Calculated properties

a capacitor stack at 0 V (film: wurtzite Al0.75Sc0.25N (0001), both electrodes: Hf (0001)) (8 cation planes thick, ordered alloy with zigzag chains of the rarer cation, hcp Hf strained to fit the film, single domain, planes counted from the interface that the polarization points away from) was studied in r2SCAN+rVV10 (remark: not checked against measurements; an interface reacted), where its mean cation Bader charge in cation plane 7 equals 2.26 e and its mean cation Bader charge in cation plane 8 equals 1.55 e.
SiH2I2 + Al(C2H5)3 → SiHI2CH2CH3 + AlH(C2H5)2 (gas-phase ligand exchange) was studied in transition-state theory with Eckart tunneling on PW6B95-D3(BJ)//ωB97X-D3(BJ) (remark: not checked against measurements), where its log10 of the rate constant in cm³ molecule⁻¹ s⁻¹ (100 °C, high-pressure limit) equals -22.6, its log10 of the rate constant in cm³ molecule⁻¹ s⁻¹ (200 °C, high-pressure limit) equals -21.3, its log10 of the rate constant in cm³ molecule⁻¹ s⁻¹ (300 °C, high-pressure limit) equals -20.4 and its log10 of the rate constant in cm³ molecule⁻¹ s⁻¹ (400 °C, high-pressure limit) equals -19.8.